Simulation summary

HSE06 hybrid DFT run on vacant O site near the boundary between non-crystalline Al2O3 and non-crystalline In3GaZn2O8, distance to interface 1 = 6.8 Å, in a-In3GaZn2O8, nearest neighbors 1 × Ga, 1 × In, 2 × Zn (remark: one site in one model; shallow levels aren't counted; includes a wider rearrangement of the stack; a lower structure may be missing) finished: Fermi-level-independent charge state in the band gap of amorphous In3GaZn2O8 = 2 e
HISS run on an O vacancy near the interface of amorphous HfO2 on amorphous In3GaZn2O8, 3.9 Å into the amorphous In3GaZn2O8 from interface 2, at a site bonded to 4 In (remark: one site in one model; shallow levels aren't counted; the defect moves or rebonds away from this site; a lower structure may be missing) finished: Fermi-level-independent charge state in the band gap of amorphous In3GaZn2O8 = 2 e